Calculated properties

According to r²SCAN, Y3C2 in P-3m1 has a mass per unit volume of 4.54 g/cm^3, an energy relative to competing phases of 10 meV/atom, a cohesive energy (E_coh) of 5.94 eV/atom and a total DOS at the Fermi energy of 0.32 per eV per atom.
According to r²SCAN, Y2O2Te in C2/c has a magnetic moment per atom of 0.0 Bohr magnetons per atom.
At the r²SCAN level, Ac3Au3Sb4 in I-43d shows a calculated energy gap of 0.7 eV.
At the r²SCAN level, Ba3Sn2SbO9 in P-3m1 shows a magnetic moment per atom of 0.0 Bohr magnetons per atom.
According to r²SCAN, the (01-14) surface of Al3Ti4N7 in P3m1 has a surface energy of 1.9 J/m^2.
At the r²SCAN level, AlMgB4 in Immm shows a mass per unit volume of 2.96 g/cm^3, an energy relative to competing phases of 29 meV/atom, a cohesive energy (E_coh) of 5.16 eV/atom and a total DOS at the Fermi energy of 0.12 per eV per atom.
According to BSE on r2SCAN, (SF3)(BF4) (trifluorosulfonium tetrafluoroborate) in P213 has a linear dichroism in S K-edge XAS of 0.00 Mb and an energy of the first S K-edge peak below the conduction band minimum (BSE) of 7.6 eV.
According to r²SCAN, akimotoite (MgSiO3) in R-3 has a lattice thermal conductivity along the most conductive direction at 300 K (BTE, r2SCAN) of 28.12 W/m·K.
According to r²SCAN, Pr2RuCd4 in P4/nmm (remark: 4f moments left out) has a magnetic moment per atom of 0.0 Bohr magnetons per atom.
At the Boltzmann equation in PET-MAD, on a structure that the potential relaxed and DFT didn't level, LiLaPt2O4 in Ama2 (temperature: 300) shows a relative coherence contribution to the lattice thermal conductivity at 300 K (BTE, machine-learned potential) of 2.22 %, a relative contribution of four-phonon processes to the scattering of heat-carrying modes at 300 K, from the Boltzmann transport equation with a machine-learned potential of 5.0 %, a thermal-conductivity-weighted median phonon mean free path at 300 K from the BTE with a machine-learning interatomic potential of 52.8 nm, a lattice thermal conductivity κ_a at 300 K (Boltzmann transport, ML potential) of 8.87 W/m·K, a MLIP-BTE κ_l ∥ b at 300 K of 8.53 W/m·K and a lattice thermal conductivity κ_L in the c direction at 300 K from the phonon BTE with a machine learning interatomic potential of 7.69 W/m·K.
At the HSE level, InPtMgSc in F-43m shows a mass per unit volume of 8.66 g/cm^3 and an energy relative to competing phases of 92 meV/atom.
At the r²SCAN level, Ba5K2Sb3As in Cmcm shows a magnetic moment per atom of 0.0 Bohr magnetons per atom.
At the r²SCAN level, the (110) surface plane of half-Heusler CdLiSb shows an IP of 4.2 eV.
At the r²SCAN level, Be6SiO8 in Pmn21 shows an enthalpy of formation of -2.9 eV/atom.
According to r²SCAN, TaCuSi in I4/mmm has a cell volume per atom of 14 Å³ per atom.
At the r2SCAN+rVV10 level, Al2Ge7Se in I-4m2 shows a shear modulus μ of 45 GPa and an elastic modulus of 111 GPa.